We ran r2SCAN+rVV10 on Ni3In2Se2 (R-3m) and found that its energy of formation is -0.4 eV/atom.

When SrAgAl (P213) is calculated with r2SCAN, the energy of formation is -0.2 eV/atom.

When rhombohedral potassium sodium vanadium oxide (KNaV2O6) (R-3, No. 148) is calculated with r2SCAN, the energy of formation is -2.4 eV/atom.

When tetragonal lanthanum platinum borocarbide (I4/mmm, No. 139) is calculated with r2SCAN, the energy of formation is -0.7 eV/atom.

When hexagonal zirconium dichloride (P63/mmc, No. 194) is calculated with HSE06+D3, the energy of formation is -1.9 eV/atom. When ZrCl2 (phase not stated) is measured, the formation enthalpy is -124.3 kcal/mol (298 K).

We ran r2SCAN on rhombohedral Dy-Ti-Al compound Dy2TiAl3 (R-3m, No. 166) and found that its energy of formation is -0.5 eV/atom.

When monoclinic tantalum vanadium hydride (TaVH2) (P2/m, No. 10) is calculated with r2SCAN, the energy of formation is -0.2 eV/atom.

We ran r2SCAN on monoclinic iridium monophosphide (P21/c, No. 14) (non-spin-polarized) and found that its energy of formation is -0.5 eV/atom.

We ran vdW-DF3-opt2 on rhombohedral cadmium phosphorus triselenide (R-3, No. 148) and found that its energy of formation is -0.3 eV/atom.

We ran r2SCAN on RbCuBeSe2 (I-4m2) and found that its energy of formation is -0.8 eV/atom.

We ran rev-vdW-DF2 on ZrGeTe (P4/nmm) and found that its energy of formation is -0.8 eV/atom.

When VIr2B2 (Cc) is calculated with r2SCAN, the energy of formation is -0.4 eV/atom.

We ran HSE06+D3 on rhombohedral Bi2In2TeSe5 (R3m, No. 160) and found that its energy of formation is -0.5 eV/atom.

We ran r2SCAN on triclinic cesium niobium telluride (CsNb3Te6) (P-1, No. 2) and found that its energy of formation is -0.7 eV/atom.

We ran HSE06 on α-PbO2-type calcium chloride and found that its energy of formation is -2.6 eV/atom. Experimentally, CaCl2 (CaCl2 type, Pnnm) has a formation enthalpy of -796 kJ/mol, or -2.75 eV/atom.

We ran r2SCAN+rVV10 on trigonal Sn2Sb2Te3Se2 (P-3m1, No. 164) and found that its energy of formation is -0.2 eV/atom.